According to r2SCAN meta-GGA, Ba<sub>2</sub>Zn<sub>2</sub>SiPb (space group #187) ([1-100], [11-20] shear strain component = +0.75%) has an electronic DOS in a window of about ±0.2 eV centered on the Fermi energy of 0.278 states/eV per atom, a strain energy per atom of 0.172 meV/atom and a tangential stress of 0.241 GPa.
At the HSE06 hybrid DFT level, Cu<sub>2</sub>YGeSi (space group #107) shows a min. optical phonon freq. at Γ (imag. as negative) of 101.7 1/cm.
At the HSE06 hybrid DFT level, AlGa<sub>3</sub>InSb<sub>5</sub> (space group #160) shows a theoretical smallest valence-to-conduction band gap at the same k-point of 0.469 eV.
At the r2SCAN+SOC level, Ti2V2CN (space group Imm2) shows a theoretical band gap of 0.00 eV.
According to GGA-PBEsol, ZnCdMgTeSe<sub>2</sub> (space group #6) has a harmonic average of the effective mass of holes over crystal directions of 0.271 m_e, a Voigt–Reuss–Hill shear modulus of 16.60 GPa, an E<sub>Hill</sub> of 44.72 GPa, a highest zone-center phonon frequency of the computed cell of 302.1 1/cm, a formation energy referenced to the R3m phases of MgCdZnTe<sub>3</sub> and MgCdZnSe<sub>3</sub> of 11.08 meV/atom and an isotropic Poisson ratio (VRH) of 0.347.
According to GGA-PBEsol, NiPd<sub>2</sub>RuGe<sub>2</sub> (space group #115) has an atomic volume of 14.1 A^3/atom.
According to r2SCAN meta-GGA, SrTa2Pt2 (space group I4/mmm) has an atomic volume of 22.1 A^3/atom.
According to r2SCAN meta-GGA, cubic BAs (space group #216) (+1% uniaxial strain parallel to [001]) has a strain energy per atom of 1.104 meV/atom and a uniaxial stress (+ tensile, − compressive) of 2.648 GPa.
At the vdW-DF3-opt2 level, Ir<sub>3</sub>Ti<sub>2</sub>Li (space group #123) shows an atomic volume of 14.0 A^3/atom.
At the r2SCAN meta-GGA level, Ta<sub>4</sub>Ba<sub>5</sub>O<sub>15</sub> (space group #164) ((0001) in-plane biaxial strain of +2%) shows a min. optical phonon freq. at Γ (imag. as negative) of 55.18 1/cm, a direction-averaged optical dielectric constant of 4.364, a long-wavelength index of refraction (isotropic average) of 2.089 and a n<sub>e</sub> − n<sub>o</sub> of -0.128.
At the GGA-PBEsol level, Ag<sub>2</sub>SrS<sub>2</sub> (space group #164) shows a harmonic average of the effective mass of holes over crystal directions of 0.313 m_e, a Voigt–Reuss–Hill shear modulus of 26.55 GPa, an E<sub>Hill</sub> of 70.23 GPa, an elastic constant C<sub>11</sub> of 108.6 GPa and an elastic constant C<sub>12</sub> of 47.61 GPa.
According to r2SCAN+SOC, Cu<sub>4</sub>LiNb (space group #216) has an atomic volume of 13.1 A^3/atom.
According to r2SCAN meta-GGA, LaO<sub>2</sub> (space group #71) has a theoretical smallest valence-to-conduction band gap at the same k-point of 3.452 eV.
According to r2SCAN meta-GGA, monoclinic Y<sub>2</sub>O<sub>3</sub> ([100], [010] shear strain component = +1.12%) has a theoretical smallest valence-to-conduction band gap at the same k-point of 4.777 eV. Measurements on unstrained Y2O3 (Ia-3) find a band gap of 5.6 eV (approximate).
At the GGA-PBEsol level, GaCu<sub>5</sub> (space group #65) shows an atomic volume of 11.8 A^3/atom.
According to MACE-MPA-0 (machine-learned potential), TiSc<sub>4</sub>N<sub>4</sub> (space group #87) has a min. optical phonon freq. at Γ (imag. as negative) of 204.6 1/cm.